DFT results

At the RPBE level, an ordered alloy with Se substituting for 1 of 16 Ge atoms in Ge (Fd-3m, no. 227) (F-43m Ge15Se simulation cell, zero net charge) shows a mean lattice parameter ⟨a⟩ (host-cell basis) of 5.887 Å.

According to DFT (r2SCAN), an ordered alloy with Mo substituting for 1 of 16 W atoms in W (Im-3m, no. 229) (neutral W15Mo supercell, space group Pm-3m) has a mean lattice parameter ⟨a⟩ (host-cell basis) of 3.166 Å.

At the RPBE level, an ordered alloy with Ga substituting for 1 of 16 Cu atoms in Cu (Fm-3m, no. 225) (charge-neutral Cu15Ga supercell (Im-3m)) shows a mean lattice parameter ⟨a⟩ (host-cell basis) of 3.692 Å.

At the DFT (r2SCAN) level, an ordered alloy with B on 1 of 2 Al sites in AlN (P63mc) (wurtzite structure, neutral AlBN2 cell of symmetry Cm, B fills whole (0001) planes) (remark: B has broken a bond, so the cell is no longer wurtzite) shows a mean lattice parameter ⟨a⟩ (host-cell basis) of 2.709 Å, a ⟨b⟩ of the host's cell of 3.135 Å, a mean c lattice constant per host cell of 4.813 Å, an average cell angle ⟨α⟩ in the parent-cell basis of 102.21 ° and a mean lattice angle γ of the host cell of 115.61 °.